Simulation summary

Q: What does MACE-MPA-0 (machine-learned potential) give for ZrPtNi4 (F-43m)?
A: The bulk modulus is 220 GPa.

Task: estimate the HSE result for Mg2CuAu4 (I4/mmm).
Answer: volume 17.9 Å³ per atom

Q: What does HSE give for MgY2B6 (P6/mmm)?
A: The theoretical band gap is 0.00 eV.

Q: What does DD-RSH-CAM give for AlCl3 (R-3) (at 6 GPa)?
A: The theoretical smallest direct gap is 8.598 eV.

Task: estimate the vdW-DF3-opt2 result for Ca2LaYZn2 (Pm).
Answer: density of states within about 0.4 eV of the Fermi level 1.033 states/eV per atom

Q: What does r²SCAN give for Cs2KRbSeS (I212121)?
A: The theoretical band gap is 2.19 eV.

Q: What does PET-MAD-S 1.6 (machine-learned potential) give for ordered In0.25Ga0.75P0.75Sb0.25 (P3m1)?
A: The elastic constant C44 is 31.48 GPa, the Poisson's ratio (Hill average) is 0.264, the Vickers hardness (empirical estimate) is 5.586 GPa, the longitudinal speed of sound in a polycrystal is 4.937 km/s, the transverse speed of sound in a polycrystal is 2.798 km/s and the elastic Debye temperature is 322.6 K.

Task: estimate the HSE06+D3(BJ) result for PtO2 (P6_3mc) (+2% (0001) biaxial strain).
Answer: theoretical smallest direct gap 3.513 eV

Task: estimate the RPA@r2SCAN result for WMoIrNi (Pmmm).
Answer: energy of formation -0.11 eV per atom

Task: estimate the DFT-LDA result for BaTiN2 (P4/nmm) (remark: without LO-TO splitting).
Answer: top optical phonon 796 cm⁻¹

Q: What does GGA-PBEsol give for Zr3SnO8 (Cm)?
A: The volume is 14.6 Å³ per atom.

Q: What does HSE give for BaMgOPo (P6_3mc) (+3% biaxial (0001) strain at constant perpendicular cell length) (remark: without LO-TO splitting)?
A: The top optical phonon is 627 cm⁻¹.